- wurtzite AlN, P substitutional on Al (P_Al), charge -1, spin 1/2, about Cs symmetry, nucleus: P with 2 N at 1.77 Å, part of the defect and with the most spin: PBEsol on HSE06 geometries (remark: this charge is never the stable one; the isotropic part lacks core polarization; in a test radical the isotropic part was over 25% off the all-electron value) isotropic hfcc a(³¹P) 435 MHz, b(³¹P) (A∥ = a + 2b) 200 MHz
- quartz (SiO2) in No. 154, P substitutional on Si (P_Si), charge 0, spin 1/2, about C2 symmetry, nucleus: P with 4 O at 1.59 to 1.67 Å, part of the defect and with the most spin: DFT-HSE06 (remark: this charge is never the stable one; the isotropic part lacks core polarization) isotropic hfcc a(³¹P) 3142 MHz, b(³¹P) (A∥ = a + 2b) 138 MHz